Calculated properties

## gas-phase reaction PH2(OEt) → PH2(OH) + C2H4
ωB97M-V//PBE0-D3(BJ) results
remark: not checked against measurements
molar enthalpy of reaction, Δ_rH_m, at 298 K: 71.9 kJ mol⁻¹
free energy change ΔG for the reaction at 298 K, 1 bar: 25 kJ mol⁻¹
free energy change ΔG for the reaction at 500 K, 1 bar: -8 kJ mol⁻¹
free energy change ΔG for the reaction at 700 K, 1 bar: -40 kJ mol⁻¹

## protolytic ligand substitution of WF6(g) with (CH3)3CNH2(g) that produces W((CH3)3CNH)F5(g) and releases HF(g)
ωB97M-V//ωB97X-D3(BJ) results
remark: this method missed its lab check on transition metals' reaction enthalpies
H(products) − H(reactants) at 298 K: 33.2 kJ mol⁻¹
reaction Gibbs free energy (T = 100 °C, p = 1 bar): 38.4 kJ mol⁻¹
reaction Gibbs free energy (T = 200 °C, p = 1 bar): 40.5 kJ mol⁻¹
reaction Gibbs free energy (T = 300 °C, p = 1 bar): 42.5 kJ mol⁻¹
reaction Gibbs free energy (T = 400 °C, p = 1 bar): 44.5 kJ mol⁻¹

## addition reaction MoO2Br2 + N2H4 → MoO(NH2NH)(OH)Br2 in the gas phase
CCSD(T)//ωB97X-D3(BJ) results
remark: not checked against measurements
H(products) − H(reactants) at 298 K: -38.5 kJ mol⁻¹

## gas-phase reaction SiH3Br → SiHBr + H2
rev-vdW-DF2//PBE0-D3(BJ) results
remark: not checked against measurements
298 K enthalpy of reaction: 173.4 kJ mol⁻¹

## gas-phase protolysis MoCp(CO)2(NO) + HI → MoI(CO)2(NO) + CpH
PBE0-D3(BJ)//ωB97X-D3(BJ) results
remark: the same calculation in ωB97M-V missed its lab check on transition metals' reaction enthalpies
H(products) − H(reactants) at 298 K: 88.9 kJ mol⁻¹

## homogeneous gas-phase protolytic reaction between Ga(CH3)3 and HCOOH producing Ga(HCOO)(CH3)2 and CH4
PW6B95-D3(BJ)//ωB97X-D3(BJ) results
H(products) − H(reactants) at 298 K: -159.9 kJ mol⁻¹

## gas-phase reaction cyclo[CH2CH2CH2CH2CHCH] → cyclo[CH2CH2CHCH2CHCH] + H
ωB97M(2)//PBE0-D3(BJ) results
remark: not checked against measurements
298 K enthalpy of reaction: 415.2 kJ mol⁻¹

## addition reaction MoO2Cl2 + CH3OH → MoO(CH3O)(OH)Cl2 in the gas phase
CCSD(T)//ωB97X-D3(BJ) results
remark: not checked against measurements
H(products) − H(reactants) at 298 K: -13.6 kJ mol⁻¹

## gas-phase reaction HfCpCl3 + Si(O)(OSiH3)2 → Hf(OSiCl(OSiH3)2)CpCl2, second reactant: a molecular model of a silanone, which is an Si=O; surface modeled: silica
r2SCAN-D4//ωB97X-D3(BJ) results
remark: not checked against measurements
H(products) − H(reactants) at 298 K: -288.8 kJ mol⁻¹

## gas-phase ligand exchange Pt(MeCp)(CH3)3 + SiH2Cl2 → Pt(MeCp)(CH3)2Cl + SiH2ClCH3
PW6B95-D3(BJ)//ωB97X-D3(BJ) results
remark: not checked against measurements
H(products) − H(reactants) at 298 K: 9.8 kJ mol⁻¹

## gas-phase reaction Hf(OMe)3(OEt) → Hf(OH)(OMe)3 + C2H4
CCSD(T)//PBE0-D3(BJ) results
remark: not checked against measurements
molar enthalpy of reaction, Δ_rH_m, at 298 K: 58.4 kJ mol⁻¹

## gas-phase reaction SiH3OC(CF3)(CHC(CF3)(O)) → SiH2OC(CF3)(CHC(CF3)(O)) + H
rev-vdW-DF2//PBE0-D3(BJ) results
298 K enthalpy of reaction: 173.1 kJ mol⁻¹